First-principles data

Zn2GeAs4 (Pnma) by r²SCAN -> me* (DOS) 0.48 m_0, conduction band effective density of states Nc at 300 K 8.4e+18 cm⁻³, energy offset of the second conduction band from the first 0.00 eV, effective mass of a hole (m*h) 0.55 m_0, mh* (DOS) 0.58 m_0, effective density of states at the valence band edge at 300 K 1.1e+19 cm⁻³
AgPuMo2O8 (I-4) by r2SCAN shifted to the HSE06 gap -> theoretical absorption edge offset above Eg 0.04 eV, E_onset (direct absorption, α = 10/μm) 3.11 eV, linear absorption coefficient (direct transitions, 589 nm) 0.00 per μm, maximum theoretical PV efficiency for a 0.5-micrometer-thick absorber (direct absorption only) 15.0 %
SrMgAu (P-62m) by r²SCAN -> K0 44 GPa
C8H4N2O2 (P21/c) by r2SCAN+rVV10 -> 46 component of the elastic stiffness tensor in Voigt notation -1.0 GPa
V6PtAl (Pm-3) by r²SCAN (remark: metallic, and in good metals electrons carry most of the heat) -> Pugh's ductility index (B/G) 1.74, longitudinal wave speed cL 6.25 km s⁻¹, vt 3.57 km s⁻¹, average elastic wave velocity vm 3.96 km s⁻¹, Debye temp. 494 K, κL,min 1.3 W/m·K
Cs2PtPo2 (Immm) by r2SCAN+rVV10 -> volume per atom 40 Å3/atom
K2(N3)Br (P4/mbm) by r²SCAN -> effective hole mass parallel to the ab plane 1.4 m_0
CsMnPuS3 (Cmcm) by r2SCAN+rVV10 -> average atomic basin volume of cesium from Bader analysis 37.5 Å3, average atomic basin volume of manganese from Bader analysis 13.3 Å3, average atomic basin volume of plutonium from Bader analysis 20.1 Å3, average atomic basin volume of sulfur from Bader analysis 32.4 Å3
TiAuZn4 (P6/mmm) by r²SCAN (remark: metallic, and in good metals electrons carry most of the heat) -> electronic heat conductivity λe at 300 K by the Wiedemann–Franz–Lorenz law 32 W/m·K, Pugh's ductility index (B/G) 2.48, longitudinal wave speed cL 4.40 km s⁻¹, vt 2.25 km s⁻¹, average elastic wave velocity vm 2.52 km s⁻¹, Debye temp. 305 K, κL,min 0.81 W/m·K
Sc3Cu3Bi4 (I-43d) by r²SCAN -> K0 77 GPa
CaMgPdGa2 (Imm2) by r²SCAN -> 11 component of the elastic stiffness tensor in Voigt notation 77.3 GPa, 12 component of the elastic stiffness tensor in Voigt notation 53.9 GPa, 13 component of the elastic stiffness tensor in Voigt notation 61.3 GPa, 22 component of the elastic stiffness tensor in Voigt notation 81.0 GPa, 23 component of the elastic stiffness tensor in Voigt notation 58.3 GPa, 33 component of the elastic stiffness tensor in Voigt notation 95.9 GPa
NiCu2Au (I4/mmm) by r²SCAN -> average net Bader charge per Ni atom 0.13 e, average net Bader charge per Cu atom 0.22 e, average net Bader charge per Au atom -0.57 e